Calculated properties

r2SCAN shifted to the HSE06 gap run on InZrF5 (C2/c) finished: E_onset (direct absorption, α = 1/μm) = 4.43 eV, calculated absorption onset relative to the band gap = 0.12 eV, E_onset (direct absorption, α = 10/μm) = 4.98 eV, α at 589 nm (direct transitions only) = 0.00 per μm, maximum theoretical PV efficiency for a 0.5-micrometer-thick absorber (direct absorption only) = 0.0 %
r2SCAN shifted to the HSE06 gap run on monoclinic Na₃H₂F (C2/c, #15) finished: E_onset (direct absorption, α = 1/μm) = 5.84 eV, calculated absorption onset relative to the band gap = 0.63 eV, E_onset (direct absorption, α = 10/μm) = 6.06 eV, α at 589 nm (direct transitions only) = 0.00 per μm, maximum theoretical PV efficiency for a 0.5-micrometer-thick absorber (direct absorption only) = 0.0 %
r2SCAN shifted to the HSE06 gap run on monoclinic KPr(SeO₄)₂ (P2₁/c, #14) (remark: 4f levels left out) finished: E_onset (direct absorption, α = 1/μm) = 6.43 eV, calculated absorption onset relative to the band gap = 0.56 eV, E_onset (direct absorption, α = 10/μm) = 6.87 eV, α at 589 nm (direct transitions only) = 0.00 per μm, maximum theoretical PV efficiency for a 0.5-micrometer-thick absorber (direct absorption only) = 0.0 %
r2SCAN shifted to the HSE06 gap run on monoclinic K₄Ti₂(PO₄)F₉ (P2₁/c, #14) finished: E_onset (direct absorption, α = 1/μm) = 4.99 eV, calculated absorption onset relative to the band gap = 0.00 eV, E_onset (direct absorption, α = 10/μm) = 5.01 eV, α at 589 nm (direct transitions only) = 0.00 per μm, maximum theoretical PV efficiency for a 0.5-micrometer-thick absorber (direct absorption only) = 0.0 %
r2SCAN shifted to the HSE06 gap run on Gd6PuO12 (R-3) finished: E_onset (direct absorption, α = 1/μm) = 3.28 eV, calculated absorption onset relative to the band gap = 0.53 eV, E_onset (direct absorption, α = 10/μm) = 4.17 eV, α at 589 nm (direct transitions only) = 0.00 per μm, maximum theoretical PV efficiency for a 0.5-micrometer-thick absorber (direct absorption only) = 2.4 %
r2SCAN+rVV10 shifted to the HSE06 gap run on triclinic C₂₂H₄₀N₁₄S₄ (P1̄, #2) finished: E_onset (direct absorption, α = 1/μm) = 3.93 eV, calculated absorption onset relative to the band gap = 0.07 eV, E_onset (direct absorption, α = 10/μm) = 4.99 eV, α at 589 nm (direct transitions only) = 0.00 per μm, maximum theoretical PV efficiency for a 0.5-micrometer-thick absorber (direct absorption only) = 0.1 %
r2SCAN+rVV10 shifted to the HSE06 gap run on tetragonal K₂TcBrCl₅ (I4mm, #107) finished: E_onset (direct absorption, α = 1/μm) = 3.29 eV, calculated absorption onset relative to the band gap = 0.21 eV, E_onset (direct absorption, α = 10/μm) = 3.33 eV, α at 589 nm (direct transitions only) = 0.00 per μm, maximum theoretical PV efficiency for a 0.5-micrometer-thick absorber (direct absorption only) = 2.2 %
r2SCAN shifted to the HSE06 gap run on monoclinic Sr₂InF₇ (P2₁/c, #14) finished: E_onset (direct absorption, α = 1/μm) = 7.55 eV, calculated absorption onset relative to the band gap = 0.08 eV, E_onset (direct absorption, α = 10/μm) = 8.25 eV, α at 589 nm (direct transitions only) = 0.00 per μm, maximum theoretical PV efficiency for a 0.5-micrometer-thick absorber (direct absorption only) = 0.0 %
r2SCAN+rVV10 shifted to the HSE06 gap run on C7H12NO5P (P-1) finished: E_onset (direct absorption, α = 1/μm) = 5.00 eV, calculated absorption onset relative to the band gap = 0.06 eV, E_onset (direct absorption, α = 10/μm) = 5.10 eV, α at 589 nm (direct transitions only) = 0.00 per μm, maximum theoretical PV efficiency for a 0.5-micrometer-thick absorber (direct absorption only) = 0.0 %
r2SCAN shifted to the HSE06 gap run on monoclinic Li₂AlRhO₄ (C2/m, #12) finished: E_onset (direct absorption, α = 1/μm) = 4.00 eV, calculated absorption onset relative to the band gap = 0.32 eV, E_onset (direct absorption, α = 10/μm) = 4.18 eV, α at 589 nm (direct transitions only) = 0.00 per μm, maximum theoretical PV efficiency for a 0.5-micrometer-thick absorber (direct absorption only) = 0.1 %
r2SCAN+U shifted to the HSE06 gap run on SrNiCo2F8 (P2/m) finished: E_onset (direct absorption, α = 1/μm) = 5.62 eV, calculated absorption onset relative to the band gap = 0.47 eV, E_onset (direct absorption, α = 10/μm) = 6.49 eV, α at 589 nm (direct transitions only) = 0.00 per μm, maximum theoretical PV efficiency for a 0.5-micrometer-thick absorber (direct absorption only) = 0.0 %
r2SCAN+rVV10 shifted to the HSE06 gap run on triclinic C₂₈H₃₈Br₂Cu₂N₂P₂PtS₂ (P1̄, #2) finished: E_onset (direct absorption, α = 1/μm) = 3.44 eV, calculated absorption onset relative to the band gap = 0.12 eV, E_onset (direct absorption, α = 10/μm) = 3.44 eV, α at 589 nm (direct transitions only) = 0.00 per μm, maximum theoretical PV efficiency for a 0.5-micrometer-thick absorber (direct absorption only) = 1.4 %
r2SCAN+U shifted to the HSE06 gap run on Li2CrCl4 (C2/c) finished: E_onset (direct absorption, α = 1/μm) = 3.43 eV, calculated absorption onset relative to the band gap = 0.08 eV, E_onset (direct absorption, α = 10/μm) = 6.13 eV, α at 589 nm (direct transitions only) = 0.00 per μm, maximum theoretical PV efficiency for a 0.5-micrometer-thick absorber (direct absorption only) = 1.2 %
r2SCAN+rVV10 shifted to the HSE06 gap run on triclinic C₁₈H₁₇NO₃S (P1̄, #2) finished: E_onset (direct absorption, α = 1/μm) = 3.03 eV, calculated absorption onset relative to the band gap = 0.06 eV, E_onset (direct absorption, α = 10/μm) = 3.07 eV, α at 589 nm (direct transitions only) = 0.00 per μm, maximum theoretical PV efficiency for a 0.5-micrometer-thick absorber (direct absorption only) = 4.2 %
r2SCAN shifted to the HSE06 gap run on rhombohedral BaGe(SO₄)₂ (R3̄m, #166) finished: E_onset (direct absorption, α = 1/μm) = 5.42 eV, calculated absorption onset relative to the band gap = 0.20 eV, E_onset (direct absorption, α = 10/μm) = 5.42 eV, α at 589 nm (direct transitions only) = 0.00 per μm, maximum theoretical PV efficiency for a 0.5-micrometer-thick absorber (direct absorption only) = 0.0 %
r2SCAN+rVV10 shifted to the HSE06 gap run on rhombohedral K₂SrSnCl₆ (R3, #146) finished: E_onset (direct absorption, α = 1/μm) = 4.66 eV, calculated absorption onset relative to the band gap = 0.01 eV, E_onset (direct absorption, α = 10/μm) = 4.83 eV, α at 589 nm (direct transitions only) = 0.00 per μm, maximum theoretical PV efficiency for a 0.5-micrometer-thick absorber (direct absorption only) = 0.0 %
r2SCAN shifted to the HSE06 gap run on tetragonal Na₂TaPN₄ (I4̄, #82) finished: E_onset (direct absorption, α = 1/μm) = 4.41 eV, calculated absorption onset relative to the band gap = 0.30 eV, E_onset (direct absorption, α = 10/μm) = 4.52 eV, α at 589 nm (direct transitions only) = 0.00 per μm, maximum theoretical PV efficiency for a 0.5-micrometer-thick absorber (direct absorption only) = 0.0 %
r2SCAN+rVV10 shifted to the HSE06 gap run on orthorhombic ordered SrBr₀.₅Cl₁.₅ (Amm2, #38) finished: E_onset (direct absorption, α = 1/μm) = 6.51 eV, calculated absorption onset relative to the band gap = 0.39 eV, E_onset (direct absorption, α = 10/μm) = 7.20 eV, α at 589 nm (direct transitions only) = 0.00 per μm, maximum theoretical PV efficiency for a 0.5-micrometer-thick absorber (direct absorption only) = 0.0 %
r2SCAN shifted to the HSE06 gap run on rhombohedral Rb₂Np₃HfO₁₂ (R3̄m, #166) finished: E_onset (direct absorption, α = 1/μm) = 4.19 eV, calculated absorption onset relative to the band gap = 0.72 eV, E_onset (direct absorption, α = 10/μm) = 4.47 eV, α at 589 nm (direct transitions only) = 0.00 per μm, maximum theoretical PV efficiency for a 0.5-micrometer-thick absorber (direct absorption only) = 0.1 %
r2SCAN+U+rVV10 shifted to the HSE06 gap run on rhombohedral CsCr(NH₃)₆(ClO₄)₂Cl₂ (R3̄, #148) finished: E_onset (direct absorption, α = 1/μm) = 6.40 eV, calculated absorption onset relative to the band gap = 0.26 eV, E_onset (direct absorption, α = 10/μm) = 7.86 eV, α at 589 nm (direct transitions only) = 0.00 per μm, maximum theoretical PV efficiency for a 0.5-micrometer-thick absorber (direct absorption only) = 0.0 %
r2SCAN shifted to the HSE06 gap run on monoclinic Rb₃Ca₂BiO₆ (C2/m, #12) finished: E_onset (direct absorption, α = 1/μm) = 3.39 eV, calculated absorption onset relative to the band gap = 0.18 eV, E_onset (direct absorption, α = 10/μm) = 3.75 eV, α at 589 nm (direct transitions only) = 0.00 per μm, maximum theoretical PV efficiency for a 0.5-micrometer-thick absorber (direct absorption only) = 1.7 %
r2SCAN+U shifted to the HSE06 gap run on rhombohedral Cs₂CeCo₂O₆ (R3̄m, #166) finished: E_onset (direct absorption, α = 1/μm) = 3.34 eV, calculated absorption onset relative to the band gap = 0.03 eV, E_onset (direct absorption, α = 10/μm) = 3.56 eV, α at 589 nm (direct transitions only) = 0.00 per μm, maximum theoretical PV efficiency for a 0.5-micrometer-thick absorber (direct absorption only) = 2.0 %
r2SCAN shifted to the HSE06 gap run on monoclinic KNd(SO₄)₂·H₂O (P2₁/c, #14) (remark: 4f levels left out) finished: E_onset (direct absorption, α = 1/μm) = 7.84 eV, calculated absorption onset relative to the band gap = 0.31 eV, E_onset (direct absorption, α = 10/μm) = 8.02 eV, α at 589 nm (direct transitions only) = 0.00 per μm, maximum theoretical PV efficiency for a 0.5-micrometer-thick absorber (direct absorption only) = 0.0 %
r2SCAN+rVV10 shifted to the HSE06 gap run on monoclinic C₁₀H₂₂Cl₄N₂Pt (P2₁/c, #14) finished: E_onset (direct absorption, α = 1/μm) = 3.99 eV, calculated absorption onset relative to the band gap = 0.07 eV, E_onset (direct absorption, α = 10/μm) = 5.66 eV, α at 589 nm (direct transitions only) = 0.00 per μm, maximum theoretical PV efficiency for a 0.5-micrometer-thick absorber (direct absorption only) = 0.0 %
r2SCAN shifted to the HSE06 gap run on RaLa2ZnO5 (I4/mcm) finished: E_onset (direct absorption, α = 1/μm) = 5.34 eV, calculated absorption onset relative to the band gap = 0.69 eV, E_onset (direct absorption, α = 10/μm) = 5.82 eV, α at 589 nm (direct transitions only) = 0.00 per μm, maximum theoretical PV efficiency for a 0.5-micrometer-thick absorber (direct absorption only) = 0.0 %
r2SCAN shifted to the HSE06 gap run on Ba2Sr5B4S13 (C2/c) finished: E_onset (direct absorption, α = 1/μm) = 3.64 eV, calculated absorption onset relative to the band gap = 0.15 eV, E_onset (direct absorption, α = 10/μm) = 3.97 eV, α at 589 nm (direct transitions only) = 0.00 per μm, maximum theoretical PV efficiency for a 0.5-micrometer-thick absorber (direct absorption only) = 0.9 %
r2SCAN shifted to the HSE06 gap+SOC run on K3IrF6 (P21/c) finished: E_onset (direct absorption, α = 1/μm) = 8.35 eV, calculated absorption onset relative to the band gap = 3.88 eV, E_onset (direct absorption, α = 10/μm) = 9.09 eV, α at 589 nm (direct transitions only) = 0.00 per μm, maximum theoretical PV efficiency for a 0.5-micrometer-thick absorber (direct absorption only) = 0.0 %
r2SCAN shifted to the HSE06 gap run on PbNbF7 (P21/m) finished: E_onset (direct absorption, α = 1/μm) = 6.01 eV, calculated absorption onset relative to the band gap = 0.16 eV, E_onset (direct absorption, α = 10/μm) = 6.19 eV, α at 589 nm (direct transitions only) = 0.00 per μm, maximum theoretical PV efficiency for a 0.5-micrometer-thick absorber (direct absorption only) = 0.0 %
r2SCAN+rVV10 shifted to the HSE06 gap run on C14H22O4 (P21) finished: E_onset (direct absorption, α = 1/μm) = 7.39 eV, calculated absorption onset relative to the band gap = 0.13 eV, E_onset (direct absorption, α = 10/μm) = 8.65 eV, α at 589 nm (direct transitions only) = 0.00 per μm, maximum theoretical PV efficiency for a 0.5-micrometer-thick absorber (direct absorption only) = 0.0 %
r2SCAN+U shifted to the HSE06 gap run on orthorhombic MnFe₃(PO₄)₄ (Pmn2₁, #31) finished: E_onset (direct absorption, α = 1/μm) = 3.24 eV, calculated absorption onset relative to the band gap = 0.08 eV, E_onset (direct absorption, α = 10/μm) = 4.06 eV, α at 589 nm (direct transitions only) = 0.00 per μm, maximum theoretical PV efficiency for a 0.5-micrometer-thick absorber (direct absorption only) = 2.2 %
r2SCAN shifted to the HSE06 gap run on monoclinic Sr₃UO₂(TeO₃)₄ (C2/c, #15) finished: E_onset (direct absorption, α = 1/μm) = 4.00 eV, calculated absorption onset relative to the band gap = 0.29 eV, E_onset (direct absorption, α = 10/μm) = 5.26 eV, α at 589 nm (direct transitions only) = 0.00 per μm, maximum theoretical PV efficiency for a 0.5-micrometer-thick absorber (direct absorption only) = 0.1 %
r2SCAN+rVV10 shifted to the HSE06 gap run on orthorhombic RbLuMgSe₃ (Cmcm, #63) finished: E_onset (direct absorption, α = 1/μm) = 3.48 eV, calculated absorption onset relative to the band gap = 0.13 eV, E_onset (direct absorption, α = 10/μm) = 4.05 eV, α at 589 nm (direct transitions only) = 0.00 per μm, maximum theoretical PV efficiency for a 0.5-micrometer-thick absorber (direct absorption only) = 1.3 %